{"compound": "CK3N4NaSi", "space_group": "Cm, no. 8", "method": "GGA-PBEsol", "highest Gamma-point phonon wavenumber of the calculated cell [1/cm]": 1948}
{"compound": "CdCl2", "space_group": "R-3m, no. 166", "method": "r²SCAN+D3(BJ)", "highest Gamma-point phonon wavenumber of the calculated cell [1/cm]": 243.6}
{"compound": "Ag2Ga2TeSe3", "space_group": "C2", "method": "HSE06 hybrid DFT", "highest Gamma-point phonon wavenumber of the calculated cell [1/cm]": 236.0}
{"compound": "BiSb3Se4Te2", "space_group": "Cm, no. 8", "method": "rVV10", "highest Gamma-point phonon wavenumber of the calculated cell [1/cm]": 171.3, "ΔH_mix relative to Sb2Se2Te (R3m) and Bi2Se2Te (R3m) [meV per atom]": 6.079}
{"compound": "Ca2Cl2SiSr", "space_group": "Immm, no. 71", "method": "PET-OMat-S (machine-learned potential)", "highest Gamma-point phonon wavenumber of the calculated cell [1/cm]": 288.2}
{"compound": "CdF8Mg3", "space_group": "Immm, no. 71", "method": "GGA-PBEsol", "highest Gamma-point phonon wavenumber of the calculated cell [1/cm]": 514.5, "ΔH_mix relative to MgF2 (P42/mnm) and CdF2 (P42/mnm) [meV per atom]": 22.75}
{"compound": "AlGaO8Sb2", "space_group": "P2, no. 3", "method": "r2SCAN meta-GGA", "highest Gamma-point phonon wavenumber of the calculated cell [1/cm]": 794.2, "ΔH_mix relative to AlSbO4 (P2/c) and GaSbO4 (P2/c) [meV per atom]": 3.242}
{"compound": "AsPSnZn", "space_group": "I212121, no. 24", "method": "HSE06 hybrid DFT", "highest Gamma-point phonon wavenumber of the calculated cell [1/cm]": 334.9}
{"compound": "spinel N4Zr3", "method": "HSE06 hybrid DFT", "highest Gamma-point phonon wavenumber of the calculated cell [1/cm]": 799.9}
{"compound": "Be4KLi2NaP4", "space_group": "C2/m, no. 12", "method": "r2SCAN meta-GGA", "highest Gamma-point phonon wavenumber of the calculated cell [1/cm]": 675.0, "ΔH_mix relative to NaLiBe2P2 (P-3m1) and KLiBe2P2 (P-3m1) [meV per atom]": 12.79}
{"compound": "Hg2PbSTe3Zn", "space_group": "Pmm2, no. 25", "method": "PET-MAD-S 1.6+D3(BJ) (machine-learned potential)", "highest Gamma-point phonon wavenumber of the calculated cell [1/cm]": 227.6, "ΔH_mix relative to PbHg2ZnTe4 (Pmm2) and PbHg2ZnS4 (Pmm2) [meV per atom]": 18.88}
{"compound": "Br2Cl4InRbSn", "space_group": "C2, no. 5", "method": "HISS", "highest Gamma-point phonon wavenumber of the calculated cell [1/cm]": 245.8}
{"compound": "HfZr5Ga3O3", "space_group": "Cm", "method": "MACE-MPA-0 (machine-learned potential)", "remark": "doubtful: it relaxed to a cell whose proportions differ from the given one's by over 8%", "highest Gamma-point phonon wavenumber of the calculated cell [1/cm]": 368.6, "ΔH_mix relative to Hf2GaO (R3m) and Zr2GaO (R3m) [meV per atom]": -4.125}
{"compound": "Al2BrIS2", "space_group": "P1, no. 1", "method": "r²SCAN+D3(BJ)", "highest Gamma-point phonon wavenumber of the calculated cell [1/cm]": 492.6}
{"compound": "AgIn2ZnZr2", "space_group": "P-6m2, no. 187", "method": "PET-MAD-S 1.6 (machine-learned potential)", "highest Gamma-point phonon wavenumber of the calculated cell [1/cm]": 207.4}
{"compound": "AlHRbSb", "space_group": "P3m1, no. 156", "method": "PET-OMat-S (machine-learned potential)", "highest Gamma-point phonon wavenumber of the calculated cell [1/cm]": 1556}
{"compound": "BiBrCa4Te2", "space_group": "I4/mmm, no. 139", "method": "GGA-PBEsol", "highest Gamma-point phonon wavenumber of the calculated cell [1/cm]": 182.7}
{"compound": "Cu4InO8Y3", "space_group": "R-3m, no. 166", "method": "r2SCAN meta-GGA", "highest Gamma-point phonon wavenumber of the calculated cell [1/cm]": 673.2, "ΔH_mix relative to YCuO2 (R-3m) and InCuO2 (R-3m) [meV per atom]": 20.35}
{"compound": "Ag2GaBSe2S2", "space_group": "C2", "method": "GGA-PBEsol", "highest Gamma-point phonon wavenumber of the calculated cell [1/cm]": 625.3, "ΔH_mix relative to Ag2GaBS4 (I-4) and Ag2GaBSe4 (I-4) [meV per atom]": 2.123, "directionally averaged hole effective mass (harmonic mean) [m_0]": 0.680}
{"compound": "AuF3", "space_group": "R-3m", "method": "vdW-DF3-opt1", "highest Gamma-point phonon wavenumber of the calculated cell [1/cm]": 541.4}
{"compound": "Cl2FY", "space_group": "C2/c, no. 15", "method": "r2SCAN meta-GGA", "highest Gamma-point phonon wavenumber of the calculated cell [1/cm]": 470.4}
{"compound": "HfMgO3", "space_group": "R3c, no. 161", "method": "HISS", "highest Gamma-point phonon wavenumber of the calculated cell [1/cm]": 786.7}
{"compound": "Sb", "space_group": "C2/m, no. 12", "method": "r²SCAN+D3(BJ)", "highest Gamma-point phonon wavenumber of the calculated cell [1/cm]": 151.5}
{"compound": "CoGa2Se4", "space_group": "I-42m, no. 121", "system": "+0.75% biaxial strain in the (001) plane", "method": "r2SCAN meta-GGA", "highest Gamma-point phonon wavenumber of the calculated cell [1/cm]": 285.2, "largest atomic spin magnetic moment [μB]": 2.388, "strain energy per atom [meV per atom]": 0.662, "mean in-plane normal stress in the tension-positive convention [GPa]": 0.591}
{"compound": "I6In2K3Tl", "space_group": "Cm, no. 8", "method": "HSE06 hybrid DFT", "highest Gamma-point phonon wavenumber of the calculated cell [1/cm]": 106.0, "ΔH_mix relative to KTlI2 (R3m) and KInI2 (R3m) [meV per atom]": -0.003}
{"compound": "LaCuTe2", "space_group": "P-421m", "method": "r2SCAN meta-GGA", "highest Gamma-point phonon wavenumber of the calculated cell [1/cm]": 157.0}
{"compound": "In5AlGa2N8", "space_group": "Cm", "method": "r2SCAN meta-GGA", "highest Gamma-point phonon wavenumber of the calculated cell [1/cm]": 691.1, "ΔH_mix relative to In5Al3N8 (Cm) and In5Ga3N8 (Cm) [meV per atom]": 1.641}
{"compound": "Al2Cl2SSe", "space_group": "Pm, no. 6", "method": "PET-OMAD-S+D3(BJ) (machine-learned potential)", "highest Gamma-point phonon wavenumber of the calculated cell [1/cm]": 565.8, "ΔH_mix relative to AlSCl (P3m1) and AlSeCl (P3m1) [meV per atom]": 2.326}
{"compound": "Br2NaRb", "space_group": "P4/nmm, no. 129", "method": "PET-MAD-S 1.6 (machine-learned potential)", "highest Gamma-point phonon wavenumber of the calculated cell [1/cm]": 215.4}
{"compound": "ZrTiAg2In2", "space_group": "P-4m2", "method": "PET-MAD-S 1.6 (machine-learned potential)", "highest Gamma-point phonon wavenumber of the calculated cell [1/cm]": 212.1, "ΔH_mix relative to ZrAgIn (F-43m) and TiAgIn (F-43m) [meV per atom]": 10.02}
{"compound": "alpha-O3W", "space_group": "P4/ncc, no. 130", "system": "+2% biaxial strain in the (001) plane", "method": "GGA-PBEsol", "highest Gamma-point phonon wavenumber of the calculated cell [1/cm]": 1052, "strain energy per atom [meV per atom]": 4.039, "mean in-plane normal stress in the tension-positive convention [GPa]": 3.436}
{"compound": "NbOI2", "space_group": "C2/m", "method": "HSE06+D3", "highest Gamma-point phonon wavenumber of the calculated cell [1/cm]": 283.5}